Relaxed structures from a DFT study of interstitial H near the interface of amorphous Al2O3 on monolayer MoS2

They can include metastable forms and reference structures, such as a clean host or a free molecule. Learned potentials proposed many of the starting structures, and made any amorphous part.

A periodic cell (Al60H9Mo16O94S32, charge -1), relaxed in r2SCAN+rVV10:
211
Lattice="12.6898 0 0 0 10.9897 0 0 0 19.6064" pbc="T T T"
S 6.87 1.548 1.464
S 3.696 1.588 1.5
S 2.095 4.347 1.53
S 5.255 4.349 1.461
S 0.523 7.097 1.508
S 3.717 7.078 1.507
S 2.124 9.831 1.527
S 5.302 9.805 1.513
S 8.459 9.823 1.533
S 0.491 1.611 1.602
S 10.038 1.621 1.566
S 11.614 4.346 1.556
S 8.486 4.354 1.556
S 6.903 7.06 1.559
S 10.019 7.08 1.563
S 11.592 9.845 1.556
Mo 6.841 3.4 2.946
Mo 5.288 0.665 3.05
Mo 2.121 0.684 3.076
Mo 8.434 0.674 3.077
Mo 11.617 0.679 3.12
Mo 3.7 3.427 3.055
Mo 0.538 3.453 3.115
Mo 5.287 6.142 3.071
Mo 2.121 6.184 3.065
Mo 11.645 6.195 3.088
Mo 0.517 8.921 3.075
Mo 3.718 8.902 3.068
Mo 6.884 8.909 3.093
Mo 10.038 8.927 3.109
Mo 10.038 3.468 3.162
Mo 8.483 6.137 3.167
S 3.716 1.593 4.606
S 6.863 1.638 4.601
S 5.33 4.303 4.601
S 2.149 4.368 4.64
S 11.67 4.393 4.649
S 0.55 7.102 4.639
S 3.713 7.073 4.628
S 2.121 9.818 4.596
S 5.289 9.84 4.631
S 0.538 1.602 4.659
S 10.022 1.586 4.657
S 6.851 7.081 4.664
S 10.074 7.112 4.67
S 8.445 9.846 4.658
S 11.641 9.834 4.661
S 8.633 4.426 4.933
H 9.599 4.958 5.806
H 1.981 10.694 6.555
H 8.255 7.107 6.778
H 8.945 1.74 6.979
H 3.171 2.352 7.293
O 11.32 3.542 7.339
O 2.205 2.664 7.355
O 2.237 10.944 7.458
O 11.623 6.605 7.697
O 8.478 6.954 7.711
O 10.511 9.18 7.663
O 12.298 0.676 7.82
O 9.379 1.616 7.829
O 4.686 2.076 7.779
O 0.718 8.925 7.856
O 6.629 4.595 8.02
O 1.045 5.369 8.048
Al 11.15 2.033 8.11
O 3.839 4.829 8.087
Al 11.978 4.91 8.118
Al 1.287 1.351 8.222
Al 10.2 7.58 8.178
Al 11.965 9.905 8.206
Al 0.737 7.171 8.281
O 2.699 7.606 8.308
Al 5.231 3.642 8.386
Al 2.19 4.098 8.446
O 4.517 9.927 8.426
Al 2.48 9.409 8.452
Al 7.098 6.119 8.601
O 5.591 7.176 8.576
Al 5.129 0.645 8.679
Al 3.936 6.454 8.748
O 6.799 1.101 9.123
O 0.464 2.799 9.219
Al 8.52 1.428 9.394
Al 5.5 8.767 9.363
O 2.313 1.137 9.662
O 10.791 1.961 9.877
O 11.549 4.85 9.853
O 10.082 7.248 9.889
O 0.217 7.337 9.996
O 11.99 9.937 9.998
O 2.617 3.808 10.136
O 9.326 0.058 10.168
O 5.237 3.43 10.189
O 6.864 9.377 10.243
O 2.131 9.684 10.227
O 7.575 6.232 10.308
O 4.827 0.583 10.494
O 3.688 6.199 10.512
Al 1.607 2.444 10.637
O 7.993 2.601 10.63
Al 11.77 3.266 10.638
Al 11.509 6.422 10.74
Al 11.158 0.316 10.792
Al 6.175 1.959 10.85
Al 3.098 0.179 10.938
O 4.624 8.605 10.884
Al 0.548 8.878 10.893
Al 3.98 4.49 11.1
Al 8.205 10.123 11.099
Al 8.918 7.176 11.311
O 0.06 1.002 11.374
Al 3.399 7.59 11.628
Al 5.602 9.983 11.744
O 0.483 3.295 11.825
Al 6.818 5.644 11.779
O 9.153 8.861 11.849
O 7.029 0.208 11.996
O 10.548 3.538 12.014
O 2.58 1.708 12.125
Al 8.823 3.154 12.052
O 10.213 6.24 12.088
O 1.74 7.966 12.13
O 12.548 5.741 12.247
O 5.297 5.005 12.289
O 12.032 8.46 12.314
O 3.882 10.386 12.413
O 10.6 10.871 12.495
O 5.841 2.316 12.619
O 2.856 4.419 12.629
O 7.689 4.347 12.669
O 7.723 6.828 12.736
Al 0.714 1.592 12.892
Al 10.539 9.16 13.039
Al 0.985 4.474 13.088
Al 10.93 4.954 13.076
Al 0.44 7.208 13.129
O 8.794 1.84 13.197
O 6.188 9.054 13.179
O 3.992 7.168 13.308
Al 7.058 1.28 13.616
Al 3.185 2.741 13.609
Al 10.295 1.094 13.706
Al 6.062 3.852 13.689
O 1.383 0.074 13.753
Al 3.12 10.855 13.867
Al 3.373 5.63 14.008
O 11.977 1.593 14.078
O 1.457 2.894 14.129
Al 8.099 5.756 14.095
O 1.542 5.917 14.137
Al 4.898 8.427 14.165
O 12.166 4.381 14.302
O 9.623 4.817 14.3
O 4.312 3.921 14.486
O 9.438 8.684 14.466
O 3.718 1.326 14.649
O 12.073 7.185 14.662
O 6.855 2.65 14.816
O 6.543 5.287 14.794
Al 7.478 9.174 14.757
O 6.931 10.936 14.8
O 3.653 9.533 14.925
O 11.678 9.788 14.888
Al 0.244 10.973 15.08
O 9.755 0.474 15.214
Al 12.576 2.861 15.383
O 6.015 8.278 15.498
Al 0.039 5.674 15.663
O 8.455 6.598 15.707
O 3.636 5.919 15.798
Al 10.116 7.163 15.756
Al 9.895 4.377 16.031
Al 12.526 8.408 15.989
Al 10.017 9.837 16.021
O 1.148 9.641 16.119
O 0.491 1.314 16.247
O 10.79 2.851 16.23
Al 4.387 4.375 16.264
Al 4.067 1.467 16.403
O 10.993 5.704 16.392
O 8.234 9.658 16.427
O 0.661 4.146 16.477
Al 2.866 9.562 16.503
Al 7.053 0.053 16.647
Al 7.005 2.785 16.585
Al 7.078 5.54 16.583
O 0.948 7.029 16.619
Al 9.84 1.429 16.69
O 3.331 3.038 16.808
O 8.32 4.162 16.769
O 10.883 8.385 16.761
O 5.723 1.352 16.872
O 5.889 4.122 17.036
O 8.147 1.473 17.141
Al 2.628 6.657 17.103
O 2.991 0.234 17.188
Al 5.558 8.111 17.192
O 3.626 8.178 17.313
O 10.57 0.023 17.467
Al 1.953 3.85 17.623
Al 1.347 0.823 17.683
O 6.307 6.679 17.662
O 5.931 9.82 17.686
H 11.322 10.847 18.067
O 2.649 5.311 18.17
H 5.5 10.219 18.452
O 1.504 2.392 18.556
O 0.344 10.762 18.59
H 0.615 10.217 19.332
H 1.047 2.379 19.422

A periodic cell (Al60H9Mo16O94S32, net moment 1 μB), relaxed in r2SCAN+rVV10:
211
Lattice="12.6898 0 0 0 10.9897 0 0 0 19.6064" pbc="T T T"
S 3.41 1.838 1.486
S 6.572 1.85 1.473
S 9.743 1.861 1.492
S 1.798 4.566 1.487
S 4.984 4.591 1.47
S 8.159 4.601 1.473
S 11.337 4.616 1.509
S 3.426 7.346 1.453
S 6.575 7.349 1.474
S 0.223 7.352 1.527
S 9.748 7.354 1.495
S 1.827 10.075 1.536
S 4.987 10.085 1.486
S 8.157 10.094 1.482
S 11.312 10.095 1.514
S 0.203 1.87 1.559
Mo 4.994 0.931 3.039
Mo 8.149 0.938 3.038
Mo 3.403 3.672 3.038
Mo 6.571 3.682 3.032
Mo 9.739 3.7 3.047
Mo 1.859 6.41 2.979
Mo 4.992 6.424 3.029
Mo 8.147 6.429 3.032
Mo 6.576 9.176 3.043
Mo 1.822 0.942 3.056
Mo 11.314 0.94 3.066
Mo 0.217 3.704 3.092
Mo 11.314 6.444 3.078
Mo 0.196 9.186 3.082
Mo 3.417 9.157 3.055
Mo 9.729 9.189 3.059
S 3.42 1.846 4.592
S 0.228 1.856 4.628
S 6.57 1.856 4.598
S 9.722 1.869 4.598
S 1.83 4.622 4.603
S 4.988 4.593 4.591
S 8.144 4.602 4.599
S 11.309 4.617 4.618
S 3.4 7.322 4.593
S 6.564 7.341 4.597
S 9.705 7.352 4.601
S 1.819 10.085 4.576
S 4.995 10.093 4.606
S 8.144 10.104 4.611
S 11.302 10.121 4.622
S 0.1 7.424 4.774
H 11.942 7.913 5.761
H 2.054 10.583 6.579
H 8.435 6.892 6.767
H 9.153 1.889 7.043
H 3.28 2.272 7.303
O 11.464 3.458 7.31
O 2.308 2.58 7.354
O 2.371 10.843 7.46
O 10.663 9.061 7.605
O 11.722 6.523 7.683
O 8.595 6.828 7.72
O 12.431 0.58 7.821
O 4.783 1.976 7.773
O 0.838 8.83 7.844
O 9.548 1.577 7.864
O 6.715 4.495 8.013
O 3.928 4.727 8.108
Al 12.08 4.834 8.111
O 1.148 5.288 8.066
Al 1.42 1.249 8.222
Al 11.345 1.981 8.174
Al 10.303 7.49 8.194
Al 12.086 9.815 8.212
Al 0.873 7.085 8.318
O 2.809 7.511 8.33
Al 5.321 3.54 8.402
O 4.624 9.823 8.439
Al 2.275 4 8.469
Al 2.615 9.319 8.47
Al 7.199 6.01 8.614
O 5.695 7.074 8.592
Al 5.231 0.549 8.688
Al 4.04 6.351 8.773
O 6.902 1.01 9.114
O 0.551 2.698 9.2
Al 8.62 1.344 9.388
Al 5.61 8.665 9.383
O 2.432 1.052 9.665
O 11.636 4.787 9.846
O 10.939 1.877 9.936
O 10.178 7.19 9.902
O 0.314 7.262 10.007
O 12.088 9.844 9.995
O 5.322 3.327 10.198
O 2.685 3.703 10.159
O 2.238 9.598 10.234
O 9.436 10.967 10.159
O 7.677 6.135 10.318
O 6.975 9.282 10.256
O 4.933 0.485 10.502
O 3.777 6.099 10.529
Al 1.671 2.324 10.648
O 8.089 2.511 10.632
Al 11.836 3.235 10.677
Al 11.287 0.23 10.809
Al 11.601 6.36 10.756
Al 6.273 1.862 10.864
O 4.731 8.506 10.902
Al 0.654 8.804 10.91
Al 3.2 0.093 10.956
Al 4.059 4.386 11.114
Al 8.313 10.049 11.102
Al 9.004 7.104 11.327
O 0.231 0.854 11.385
Al 3.499 7.495 11.643
O 0.551 3.189 11.835
Al 6.904 5.558 11.789
Al 5.705 9.89 11.761
O 9.248 8.787 11.869
O 7.129 0.123 12.003
O 10.618 3.49 12.028
O 2.678 1.616 12.145
Al 8.902 3.074 12.061
O 10.308 6.182 12.1
O 1.84 7.882 12.139
O 12.64 5.655 12.247
O 5.384 4.909 12.294
O 12.13 8.377 12.318
O 3.983 10.296 12.43
O 10.707 10.79 12.498
O 5.937 2.226 12.63
O 2.939 4.328 12.642
O 7.773 4.264 12.685
O 7.805 6.748 12.744
Al 0.818 1.487 12.912
Al 1.069 4.382 13.092
Al 11.009 4.895 13.097
Al 0.538 7.121 13.134
Al 10.64 9.077 13.056
O 8.884 1.76 13.205
O 6.277 8.968 13.204
O 4.083 7.075 13.326
Al 7.149 1.197 13.63
Al 3.272 2.654 13.624
Al 10.383 1.009 13.709
Al 6.15 3.766 13.697
O 1.479 10.97 13.793
Al 3.216 10.77 13.881
Al 3.455 5.54 14.023
O 12.065 1.505 14.08
O 1.54 2.807 14.137
Al 8.172 5.685 14.113
O 1.626 5.828 14.145
Al 4.98 8.339 14.183
O 12.246 4.302 14.306
O 9.703 4.762 14.316
O 4.399 3.833 14.496
O 9.531 8.596 14.485
O 3.805 1.241 14.67
O 12.168 7.105 14.664
O 6.942 2.568 14.831
O 6.62 5.204 14.812
Al 7.555 9.091 14.77
O 7.013 10.855 14.814
O 3.723 9.441 14.944
O 11.772 9.701 14.891
Al 0.32 10.9 15.098
O 9.838 0.385 15.214
Al 12.656 2.787 15.384
O 6.094 8.192 15.518
Al 0.124 5.599 15.665
O 8.524 6.525 15.73
O 3.715 5.825 15.818
Al 10.185 7.09 15.772
Al 9.977 4.305 16.041
Al 12.607 8.327 15.99
Al 10.095 9.757 16.037
O 10.868 2.774 16.227
O 1.206 9.584 16.206
O 0.567 1.248 16.252
Al 4.482 4.286 16.268
Al 4.146 1.384 16.423
O 11.076 5.633 16.402
O 8.312 9.574 16.443
O 0.742 4.072 16.48
Al 2.942 9.478 16.522
Al 7.089 2.705 16.598
Al 7.16 5.463 16.603
O 1.037 6.956 16.624
Al 9.915 1.353 16.682
Al 7.133 10.961 16.66
O 3.417 2.958 16.828
O 8.406 4.085 16.788
O 10.969 8.309 16.775
O 5.801 1.266 16.895
O 5.974 4.04 17.06
Al 2.711 6.571 17.118
O 3.067 0.151 17.22
O 8.227 1.392 17.151
Al 5.641 8.03 17.211
O 3.706 8.096 17.335
O 10.632 10.943 17.48
Al 2.032 3.772 17.623
Al 1.412 0.74 17.684
O 6.391 6.598 17.693
O 6.017 9.74 17.713
H 11.418 10.821 18.052
O 2.71 5.234 18.201
H 5.502 10.179 18.4
O 1.565 2.316 18.559
O 0.345 10.802 18.669
H 0.548 9.952 19.061
H 0.988 2.34 19.349

A periodic cell (Al60H9Mo16O94S32, charge +1), relaxed in r2SCAN+rVV10:
211
Lattice="12.6898 0 0 0 10.9897 0 0 0 19.6064" pbc="T T T"
S 3.192 2.265 1.482
S 6.357 2.264 1.48
S 9.526 2.259 1.488
S 1.594 5.008 1.506
S 4.77 5.008 1.48
S 7.938 5.012 1.475
S 11.123 5.012 1.478
S 0.018 7.762 1.459
S 3.198 7.751 1.475
S 6.356 7.757 1.486
S 9.519 7.771 1.474
S 1.622 10.499 1.493
S 4.778 10.5 1.486
S 7.939 10.505 1.484
S 11.088 10.507 1.494
S 12.679 2.274 1.557
Mo 4.775 1.346 3.04
Mo 7.935 1.345 3.042
Mo 1.609 1.351 3.044
Mo 3.189 4.094 3.048
Mo 6.356 4.094 3.042
Mo 9.525 4.102 3.031
Mo 1.603 6.849 3.031
Mo 4.774 6.834 3.044
Mo 7.944 6.841 3.036
Mo 11.117 6.859 3.019
Mo 0.001 9.587 3.025
Mo 3.202 9.575 3.042
Mo 6.362 9.588 3.047
Mo 11.104 1.339 3.061
Mo 0.014 4.112 3.073
Mo 9.522 9.594 3.051
S 0.015 2.263 4.616
S 3.196 2.257 4.593
S 6.353 2.263 4.603
S 9.518 2.27 4.597
S 1.61 5.033 4.609
S 4.774 5.004 4.606
S 7.943 5.012 4.598
S 11.104 5.051 4.568
S 3.188 7.749 4.602
S 0.013 7.764 4.585
S 6.361 7.753 4.603
S 9.533 7.759 4.591
S 1.593 10.484 4.557
S 4.775 10.505 4.604
S 7.939 10.508 4.611
S 11.119 10.496 4.607
H 1.724 0.243 6.523
H 8.043 7.61 6.8
H 10.218 4.386 6.859
H 8.957 2.025 7.075
H 2.962 2.979 7.292
O 1.976 3.288 7.316
O 2.025 0.543 7.397
O 10.982 4.228 7.426
O 11.334 7.222 7.737
O 8.222 7.528 7.749
O 10.24 9.793 7.663
O 12.064 1.265 7.808
O 4.419 2.693 7.758
O 9.273 2.296 7.945
O 0.46 9.559 7.859
O 6.368 5.205 8.043
Al 1.077 1.933 8.126
O 3.583 5.45 8.095
O 0.792 6.001 8.065
Al 9.915 8.212 8.234
Al 11.693 10.51 8.224
Al 11.763 5.604 8.269
Al 0.505 7.825 8.312
O 2.432 8.227 8.314
Al 11.089 2.657 8.354
Al 4.971 4.251 8.404
Al 1.956 4.721 8.411
O 4.25 10.534 8.443
Al 2.247 10.037 8.468
Al 6.822 6.727 8.65
O 5.319 7.788 8.608
Al 4.87 1.26 8.673
Al 3.665 7.074 8.775
O 0.055 3.402 9.037
O 6.541 1.711 9.1
Al 8.243 2.059 9.43
Al 5.227 9.379 9.4
O 1.976 1.767 9.626
O 11.209 5.523 9.93
O 9.774 7.923 9.948
O 12.625 7.97 10.006
O 11.699 10.559 10.011
O 10.527 2.626 10.052
O 2.222 4.392 10.116
O 9.046 0.696 10.22
O 4.899 4.034 10.194
O 1.858 10.319 10.227
O 6.582 9.991 10.287
O 7.275 6.852 10.359
O 4.518 1.239 10.467
O 3.352 6.797 10.517
Al 1.167 3.018 10.596
O 7.674 3.225 10.664
Al 11.3 4.02 10.837
Al 11.199 7.152 10.837
Al 2.794 0.844 10.937
Al 10.884 0.914 10.861
Al 5.848 2.573 10.881
O 4.336 9.2 10.912
Al 0.278 9.516 10.909
Al 3.617 5.077 11.098
Al 7.909 10.765 11.147
O 12.53 1.576 11.367
Al 8.582 7.835 11.375
Al 3.1 8.19 11.647
O 0.103 3.913 11.811
Al 6.474 6.28 11.821
Al 5.297 10.577 11.791
O 8.835 9.511 11.932
O 6.696 0.832 12.023
O 2.242 2.333 12.112
Al 8.436 3.783 12.126
O 10.133 4.253 12.138
O 1.445 8.604 12.146
O 9.892 6.939 12.162
O 4.949 5.612 12.289
O 12.222 6.37 12.27
O 11.718 9.046 12.295
O 3.585 0.048 12.408
O 10.327 0.494 12.54
O 5.512 2.937 12.643
O 2.512 5.021 12.62
O 7.329 4.984 12.735
O 7.37 7.466 12.786
Al 0.416 2.185 12.912
Al 0.647 5.088 13.096
Al 10.258 9.767 13.117
O 8.455 2.444 13.236
Al 10.569 5.669 13.178
Al 0.157 7.825 13.151
O 5.856 9.668 13.235
O 3.678 7.767 13.327
Al 2.852 3.355 13.603
Al 9.963 1.707 13.736
Al 6.71 1.896 13.657
Al 5.716 4.476 13.715
O 1.065 0.678 13.784
Al 2.806 0.474 13.869
Al 3.047 6.232 14.02
O 11.648 2.216 14.074
O 1.115 3.512 14.119
O 1.229 6.526 14.137
Al 7.717 6.417 14.17
Al 4.564 9.019 14.208
O 11.822 5.018 14.329
O 9.259 5.52 14.377
O 3.964 4.539 14.492
O 9.114 9.274 14.535
O 3.386 1.943 14.653
O 11.78 7.801 14.664
O 6.597 0.564 14.84
O 6.507 3.275 14.849
O 6.166 5.915 14.849
Al 7.132 9.788 14.804
O 3.294 10.127 14.93
O 11.357 10.382 14.858
Al 12.59 0.603 15.089
O 9.436 1.081 15.245
Al 12.229 3.487 15.39
O 5.671 8.892 15.55
Al 12.384 6.301 15.694
O 3.295 6.53 15.822
O 8.054 7.247 15.8
Al 9.713 7.805 15.84
Al 12.189 9.016 15.988
Al 9.543 5.017 16.086
Al 9.67 10.461 16.07
O 0.137 1.939 16.248
O 10.438 3.484 16.237
O 0.775 10.285 16.207
Al 4.056 4.989 16.271
Al 3.725 2.086 16.41
O 10.642 6.355 16.433
O 0.314 4.767 16.49
Al 2.517 10.174 16.512
O 7.893 10.279 16.476
Al 6.659 3.407 16.619
O 0.616 7.653 16.64
Al 6.708 0.675 16.686
Al 9.496 2.06 16.709
Al 6.709 6.165 16.653
O 2.99 3.657 16.816
O 7.969 4.792 16.824
O 10.562 9.023 16.794
O 5.376 1.969 16.905
O 5.537 4.736 17.086
Al 2.292 7.266 17.127
O 2.651 0.847 17.195
O 7.806 2.096 17.168
Al 5.205 8.735 17.24
O 3.275 8.801 17.343
O 10.226 0.662 17.506
Al 1.611 4.464 17.626
Al 0.998 1.423 17.672
O 5.93 7.298 17.74
O 5.59 10.447 17.73
H 10.999 0.538 18.09
O 2.284 5.927 18.208
H 5.064 10.894 18.402
O 1.155 2.997 18.552
O 12.686 0.478 18.712
H 0.15 10.542 18.906
H 0.625 3.001 19.371

A periodic cell (Al60H9Mo16O94S32, charge -1), relaxed in r2SCAN+rVV10:
211
Lattice="12.6898 0 0 0 10.9897 0 0 0 19.6064" pbc="T T T"
S 3.569 1.73 1.396
S 9.831 1.695 1.439
S 0.329 7.179 1.424
S 6.68 1.705 1.459
S 1.905 4.438 1.476
S 11.431 4.441 1.47
S 5.089 4.462 1.458
S 8.251 4.456 1.456
S 3.5 7.195 1.463
S 6.673 7.21 1.468
S 9.828 7.195 1.467
S 5.08 9.944 1.472
S 8.238 9.942 1.473
S 11.372 9.92 1.49
S 1.887 9.964 1.525
S 0.301 1.656 1.559
Mo 11.339 0.75 3.045
Mo 5.08 0.812 3.016
Mo 8.266 0.801 3.023
Mo 2.053 0.884 3.029
Mo 0.322 3.523 3.042
Mo 3.522 3.508 3.016
Mo 6.669 3.538 3.015
Mo 9.82 3.508 3.007
Mo 1.899 6.282 3.013
Mo 5.101 6.29 3.024
Mo 8.244 6.28 3.02
Mo 11.45 6.304 3.015
Mo 0.247 8.954 3.026
Mo 3.497 9.016 3.023
Mo 6.659 9.027 3.033
Mo 9.809 9.015 3.043
S 11.409 4.457 4.533
S 1.869 9.963 4.515
S 0.325 1.662 4.573
S 3.575 1.734 4.628
S 6.672 1.71 4.575
S 9.82 1.713 4.606
S 8.252 4.448 4.57
S 1.925 4.451 4.568
S 5.089 4.451 4.577
S 0.337 7.171 4.607
S 3.492 7.192 4.577
S 6.675 7.201 4.593
S 9.831 7.182 4.586
S 11.4 9.92 4.594
S 5.071 9.954 4.575
S 8.231 9.95 4.596
H 11.087 3.711 6.491
H 2.154 10.605 6.488
H 8.458 6.931 6.788
H 9.29 1.56 7.012
H 3.286 2.325 7.282
O 2.31 2.636 7.351
O 11.44 3.561 7.39
O 2.394 10.875 7.399
O 8.61 6.862 7.745
O 10.611 9.127 7.711
O 12.432 0.607 7.834
O 4.78 2.043 7.79
O 11.731 6.56 7.758
O 9.631 1.638 7.914
O 0.833 8.9 7.89
Al 1.437 1.258 8.135
O 6.759 4.538 8.064
O 3.98 4.799 8.095
O 1.184 5.345 8.098
Al 10.297 7.536 8.235
Al 12.066 9.85 8.236
Al 11.427 1.998 8.317
Al 12.154 4.934 8.268
Al 0.875 7.163 8.315
O 2.813 7.571 8.328
Al 5.359 3.592 8.404
Al 2.362 4.082 8.409
O 4.635 9.884 8.436
Al 2.612 9.379 8.456
Al 7.213 6.067 8.639
O 5.709 7.132 8.599
Al 5.254 0.605 8.667
Al 4.057 6.423 8.767
O 6.923 1.055 9.108
O 0.385 2.739 9.132
Al 8.64 1.401 9.418
Al 5.614 8.727 9.377
O 2.335 1.1 9.637
O 11.591 4.838 9.928
O 10.843 1.95 10.015
O 10.157 7.233 9.953
O 0.313 7.299 10.021
O 12.081 9.897 10.031
O 2.625 3.728 10.108
O 9.417 0.014 10.207
O 5.299 3.388 10.205
O 2.236 9.657 10.228
O 6.964 9.328 10.28
O 7.648 6.188 10.359
O 4.898 0.583 10.465
O 3.75 6.133 10.512
Al 1.566 2.371 10.606
O 8.061 2.554 10.664
Al 11.735 3.294 10.787
Al 11.584 6.453 10.833
Al 3.175 0.18 10.931
Al 11.237 0.251 10.854
Al 6.239 1.912 10.879
O 4.718 8.547 10.884
Al 0.653 8.845 10.915
Al 4.012 4.412 11.098
Al 8.289 10.092 11.145
O 0.158 0.96 11.376
Al 8.97 7.152 11.375
Al 3.484 7.541 11.623
O 0.513 3.266 11.827
Al 6.855 5.6 11.823
Al 5.678 9.911 11.779
O 9.22 8.834 11.926
O 7.079 0.166 12.019
O 2.616 1.662 12.111
Al 8.842 3.117 12.112
O 10.554 3.556 12.111
O 1.832 7.942 12.139
O 10.279 6.249 12.166
O 5.325 4.95 12.319
O 12.613 5.706 12.283
O 12.112 8.388 12.325
O 3.965 10.363 12.393
O 10.69 10.816 12.541
O 5.886 2.272 12.647
O 2.915 4.332 12.609
O 7.719 4.307 12.716
O 7.763 6.789 12.781
Al 0.79 1.537 12.912
Al 1.056 4.428 13.109
Al 10.64 9.101 13.12
O 8.841 1.781 13.227
Al 10.972 4.967 13.164
Al 0.562 7.156 13.163
O 6.245 8.999 13.22
O 4.082 7.117 13.275
Al 3.243 2.692 13.626
Al 10.344 1.044 13.739
Al 7.096 1.233 13.652
O 1.439 0.011 13.755
Al 6.073 3.805 13.754
Al 3.183 10.783 13.852
Al 3.504 5.557 13.982
O 12.024 1.56 14.075
O 1.503 2.842 14.133
Al 8.122 5.722 14.148
O 1.662 5.855 14.123
Al 4.959 8.339 14.2
O 12.223 4.353 14.344
O 9.652 4.803 14.359
O 4.317 3.88 14.548
O 9.498 8.592 14.53
O 3.78 1.252 14.628
O 12.213 7.131 14.686
O 6.89 2.597 14.848
O 6.57 5.243 14.819
Al 7.525 9.124 14.796
O 6.99 10.884 14.832
O 3.7 9.459 14.915
O 11.715 9.725 14.874
Al 0.302 10.893 15.082
O 9.806 0.426 15.245
Al 12.605 2.802 15.401
O 6.071 8.239 15.542
Al 0.061 5.618 15.716
O 3.784 5.99 15.722
O 8.441 6.548 15.785
Al 10.074 7.143 15.862
Al 12.583 8.328 16.018
Al 9.9 4.34 16.085
O 1.199 9.551 16.086
Al 10.073 9.803 16.065
O 0.526 1.243 16.243
O 10.812 2.814 16.247
Al 4.112 1.389 16.386
O 11.006 5.683 16.422
O 0.674 4.086 16.527
Al 4.28 4.399 16.458
Al 2.913 9.506 16.498
O 8.291 9.606 16.462
Al 7.002 2.728 16.62
Al 7.051 5.469 16.618
Al 9.87 1.387 16.724
O 1.012 6.932 16.687
Al 7.097 10.986 16.689
O 3.312 2.896 16.788
O 8.319 4.109 16.809
O 10.947 8.347 16.796
O 5.757 1.28 16.888
O 5.864 4.058 17.046
Al 2.731 6.621 17.024
O 3.022 0.164 17.174
O 8.176 1.425 17.168
Al 5.599 8.066 17.233
O 3.671 8.142 17.332
O 10.611 10.973 17.493
Al 1.979 3.718 17.628
Al 1.383 0.752 17.688
O 6.291 6.607 17.702
O 5.99 9.764 17.736
O 2.973 5.12 17.893
H 11.381 10.805 18.078
H 5.574 10.151 18.518
O 0.362 10.647 18.522
O 1.495 2.308 18.586
H 0.614 10.198 19.336
H 0.968 2.285 19.424
